Computed values

Q: What does r2SCAN give for FeNiSb₄ (P2/m, #10)?
A: The C11 is 158 GPa, the C12 is 99.0 GPa, the C13 is 42.5 GPa, the C22 is 85.8 GPa, the C23 is 37.6 GPa and the C33 is 221 GPa.

Q: What does r²SCAN + spin-orbit coupling give for Cu₂TiS₃ (Cmc2₁, #36)?
A: The valence-band spin splitting is 42 meV and the SOC-induced conduction-band spin splitting is 0.00 meV.

Q: What does r2SCAN give for Sc₂Ni₃IrGe₄ (P4̄m2, #115)?
A: The Sc 3d contribution to N(EF) in states per eV per Sc atom is 0.70, the Ni 3d contribution to N(EF) in states per eV per Ni atom is 0.34, the Ir 5d contribution to N(EF) in states per eV per Ir atom is 0.45, the Ge 4s contribution to N(EF) in states per eV per Ge atom is 0.022 and the Ge 4p contribution to N(EF) in states per eV per Ge atom is 0.23.

Q: What does r2SCAN give for LaPdCuAl₅ (Imm2, #44)?
A: The Vzz at the La nucleus is 11.1 ×10²¹ V/m², the ηQ(La) is 0.18, the magnitude of the La quadrupole coupling constant is 55.3 MHz, the position of the highest-frequency peak in the lanthanum NQR spectrum is 11.8 MHz, the Vzz at the Pd nucleus is 2.34 ×10²¹ V/m² and the ηQ(Pd) is 0.67.